formula & symmetry & case & functional & remark & result \\
\hline
HfCoNiSi2 & I-4m2 & Cu substituting for Si, 1 in 10 & PET-OMat-S (machine-learned potential) & - & energy of substitution 1.77 eV \\
orthorhombic Co2 Pd1 Pt1 & Pmmm & - & SevenNet-0 (machine-learned potential) & without LO-TO splitting & maximum zone-center phonon frequency (no LO-TO splitting) 180 cm^-1 \\